DFT results

At the RPBE + transition-state theory with a kT/h prefactor level, a Si dangling bond (backed by two N and one O) near the interface of Si2N2O on Si(001) (3.4 Å into the amorphous Si2N2O from interface 2, total charge 0, reaction: Si-H + NH3 → Si-NH2 + H2) (remark: one path at one site in one model; the bonds that change differ from those named; not checked against measurements) shows a log10 of the zero-point-corrected forward rate per second (at 125 °C) of -14.0, a log10 of the zero-point-corrected forward rate per second (at 400 °C) of -2.7, a log10 of the zero-point-corrected reverse rate per second (at 125 °C) of 3.3 and a log10 of the zero-point-corrected reverse rate per second (at 400 °C) of 7.4. At the ωB97M-V//ωB97X-D3(BJ) level, gaseous VCl4 (name: vanadium tetrachloride) shows a V 3d share of the orbital emptied by vertical ionization of 68 %, a Cl 3p share of the orbital emptied by vertical ionization of 29 % and a root-mean-square radius of the orbital emptied by vertical ionization of 1.4 Å. At the ωB97X-D3(BJ) level, the gas-phase reaction MoOF4 + HOSiH2OSiH2OH → MoO(OSiH2OSiH2OH)F3 + HF (second reactant: a molecular model of a pair of neighbouring silanols; surface modeled: silica) shows a H-F distance (new bond in the second product) of 0.93 Å and a H-F Mayer bond order (new bond in the second product) of 0.97. At the LC-ωPBE-D3(BJ)/SMD//B3LYP-D4 with no outer waters level, the aqueous conversion of [Ga(C2H2O2S)(H2O)4]⁺ (octahedral, singlet, ligand bound by 1 carboxyl O and 1 thiol S) to [Ga(C2H2O2S)(H2O)3]⁺ (trigonal bipyramidal, singlet, ligand bound by 1 carboxyl O and 1 thiol S) (balanced by liquid water; ligand, in any protonation state: thioglycolate) (remark: not checked against measurements) shows a standard Gibbs energy change at 25 °C of 1.7 kJ/mol. According to rev-vdW-DF2, BF2 adsorbed on W(110) has a shortest bond from adsorbate B to surface W of 2.28 Å, a shortest bond from adsorbate F to surface W of 2.35 Å and a longest F-B bond length within the adsorbate of 1.41 Å. According to DFT (PBEsol), NdScO3 perovskite (space group Pnma, zero stress, pseudocubic axes with a ≤ b ≤ c) has a lattice constant a of 3.985 Å, a lattice constant b of 4.000 Å, a lattice constant c of 4.000 Å and a volume per formula unit of 63.71 Å³. At the LAK on r2SCAN geometries level, an O atom (bonded to 1 In, 1 Ga and 1 Zn; 3.64 Å from the defect) at interstitial H (charge +1; as a hydroxyl; nearest metals Ga at 2.3 Å, Ga at 2.4 Å, In at 2.6 Å, Ga at 3.0 Å and Ga at 3.0 Å) in amorphous InGaZnO4 (cooled at 3 K/ps) (remark: such values missed their lab check; a learned potential made the glass) shows a quadrupole coupling C_Q of ¹⁷O of 5.36 MHz. At the rev-vdW-DF2 level, the band of the antisymmetric C-H stretch of CH2 bonded to C and S (mixed with the antisymmetric C-H stretch of CH3 bonded to C; one mode per cell) at the reacting site after the step OH* + EtSH → SEt* + H2O on hydroxylated m-HfO2(-111) (2.3 terminal OH and 2.3 μ-OH per nm²) (cell area 1.3 nm²) (remark: not checked against measurements; the product may have lower forms) shows an infrared intensity (per cell, field normal to the surface) of 2.3 km/mol. At the DFT (PBEsol) level, L12 TiIr3 (Pm-3m) shows a lattice constant a of 3.833 Å. Measurements on TiIr3 (Pm-3m) find a = 3.85 Å (AuCu3 type). According to B2GP-PLYP-D3(BJ)//ωB97X-D3(BJ), dissociative electron ionisation of an isolated CrO2F molecule giving neutral CrOF, O⁺ and 2 outgoing electrons (remark: not checked against measurements; the double hybrid and the other functionals disagree; spin-contaminated) has a thermochemical threshold energy at 0 K of 17.30 eV. At the HSE06 on r2SCAN geometries level, an H atom (neighbours In at 1.86 Å (which has 4 O), Zn at 1.87 Å (3 O), Ga at 2.19 Å (3 O); nearest O at 2.68 and 2.73 Å) at an O vacancy holding one H (charge 0; as H on metal; the missing O was bonded to 2 In and 1 Ga; nearest metals Zn at 1.7 Å, Ga at 1.9 Å, In at 2.4 Å, In at 2.5 Å and In at 3.8 Å) in amorphous In-Ga-Zn oxide (In:Ga:Zn = 1:2:1) (remark: not checked against measurements; a learned potential made the glass; it may ionize in a larger cell; this form is never the stable one in HSE06) shows an isotropic ¹H hyperfine coupling of 35 MHz, a principal ¹H hyperfine value (smallest in size) of 22.2 MHz, a principal ¹H hyperfine value (middle in size) of 23.1 MHz and a principal ¹H hyperfine value (largest in size) of 59.7 MHz. According to DFT (LDA), anatase TiO2 with 2 La for Ti and 2 interstitial H in 8 formula units (lowest arrangement found, stress-free, space group P-1, the ideal anatase cell's axes a ≤ b, single domain at 0 K and fixed strain) (remark: the same calculation in r2SCAN+rVV10 missed its lab check; the anatase cell is partly reconstructed) has a lowest principal static permittivity of 16.0, a middle principal static permittivity of 23.8 and a highest principal static permittivity of 27.1. According to optB88-vdW//r2SCAN+rVV10, tricarbonyl(cycloheptatriene)molybdenum adsorbed on a full inhibitor layer of acetic acid (bound by AcOH + OH* → C2H3O2* + H2O; 5.4 per nm²) on amorphous Al2O3 with 7.2 OH/nm² (1.11 nm² supercell) (remark: not checked against measurements; one patch of a glass that a learned potential made; the reference layer relaxed to a lower form; the slab has a lower form) has a molecular adsorption energy (negative if bound) of -0.88 eV. According to B2GP-PLYP-D3(BJ)//ωB97X-D3(BJ), gaseous Ni(EtCp)F (name: (ethylcyclopentadienyl)fluoronickel) (remark: not checked against measurements; the double hybrid and the other functionals disagree) has a vertical electron affinity of 1.58 eV, an adiabatic electron affinity of 1.84 eV and an anion vertical detachment energy of 2.42 eV. At the CCSD(T)//ωB97X-D3(BJ) level, the gas-phase dissociative electron attachment e⁻ + SiMe(NMe2)2 → SiMe(NMe2) + NMe2⁻ (remark: not checked against measurements) shows a thermochemical threshold energy at 0 K of 1.71 eV. According to rev-vdW-DF2, a single Pt adatom on a free monolayer of MoS2, with one top S in 16 missing (before reaction with the surface) (remark: the same calculation in r2SCAN+rVV10 missed its lab check; the program warned about an electronic state) has a binding energy against the free atom (positive if bound) of 5.70 eV. According to DFT (r2SCAN), Pca2₁ HfO2 with 6.25% Ti on the cation sites ((111) thin film, in-plane biaxial strain -3%, one Hf30Ti2O64 quasirandom supercell, homogeneous ferroelectric switching along the polar/spacer layer-exchange path) (remark: not checked against measurements) has a switching barrier of 32.9 meV per formula unit, an energy of the reversed state relative to the start, with the dopants left in place of 0.0 meV per formula unit and a spontaneous polarization (half the charge switched along c) of 59.0 μC/cm². According to r2SCAN+rVV10 with HSE06 band edges, the point defect H_{i} in tungstenite (WS2) (P6_3/mmc, no. 194) (remark: a charge may not be stable; not checked against measurements) has a transition level above valence band (+1/0) of 0.98 eV, a transition level below conduction band (+1/0) of 0.60 eV, a transition level above valence band (0/-1) of 1.18 eV and a transition level below conduction band (0/-1) of 0.40 eV. According to harmonic transition-state theory on rev-vdW-DF2, the dissociation step *Ru(PF2)2(PF3) → *Ru(PF2)2 + *PF3 on the (0001) facet of Ru (remark: this method missed its lab check on barriers; a ligand is bound by another atom than usual) has a log10 of the forward rate constant in s⁻¹ (200 °C) of 8.2, a log10 of the forward rate constant in s⁻¹ (300 °C) of 9.0 and a log10 of the forward rate constant in s⁻¹ (400 °C) of 9.6. At the r2SCAN+rVV10 level, a 3-atom W cluster on bare AlN(10-10) (lowest form found, unreacted with the surface) (remark: this method missed its lab check) shows a binding energy per atom against isolated adatoms (positive if bound) of 1.87 eV, an energy to detach one atom as an isolated adatom of 2.68 eV, an energy per atom relative to the bulk metal of 3.20 eV and a binding energy per atom against free atoms (positive if bound) of 5.15 eV. According to rev-vdW-DF2, the reaction cyclo[C(CH2CH3)CH2CH2CH2CH]* → cyclo[C(CH2CH3)CH2CH2CHCH]* + H* on Ni/Si-terminated NiSi(010) (axes b < a < c) has a C-H distance in the transition state (breaking bond) of 1.93 Å, a magnitude of the transition state's imaginary frequency (rigid slab) of 339 cm-1, a net Bader charge on the adsorbate in the transition state of -1.35 e and a zero-point correction to the forward barrier of -0.20 eV. At the r2SCAN on r2SCAN+rVV10 geometries level, a C atom (bonded to 3 H and Al; one of 3 alike) of intact adsorbed AlMe3 on TiN(111), with a full layer of O in the places of the next N, and H on one O in three (coverage 1.08 per nm²) (remark: an idealized termination; the hole is probably overscreened in this small cell) shows a Bader charge of C (with the core hole, counting its charge) of -1.34 e and an adsorbate's gain of Bader electrons with the core hole (which overstates the charge transfer) of 0.18. According to ωB97M-V/SMD//B3LYP-D4, the aqueous cleavage of the Si-N bond of Si(NH2)2F-NHSiH3 (a cluster model of silicon nitride) by water (helped by acetic acid) (explicit solvation by 3 further H2O, 1 mol dm⁻³ etchant, by an associative mechanism) (remark: this method missed its lab check) has a Gibbs energy of the reactant complex relative to the separated reactants (25 °C) of 15.3 kJ/mol, a Gibbs energy of the first transition state relative to the separated reactants (Si-O forms, 25 °C) of 26.0 kJ/mol, a Gibbs energy of the first intermediate relative to the separated reactants (adduct, 25 °C) of -0.8 kJ/mol, a Gibbs energy of the second intermediate relative to the separated reactants (adduct, 25 °C) of -25.9 kJ/mol, a Gibbs energy of the third transition state relative to the separated reactants (H transfer, 25 °C) of -5.9 kJ/mol and a Gibbs energy of the third intermediate relative to the separated reactants (adduct, 25 °C) of -23.6 kJ/mol. According to rev-vdW-DF2 + harmonic transition-state theory, outward diffusion of O at the Cu(100) surface (1.7 O atoms/nm², from its most stable site 2.15 to 4.3 Å deep to that up to 2.15 Å deep) has a log10 of the rate constant in s⁻¹ (200 °C) of 6.8, a log10 of the rate constant in s⁻¹ (300 °C) of 7.9 and a log10 of the rate constant in s⁻¹ (400 °C) of 8.6.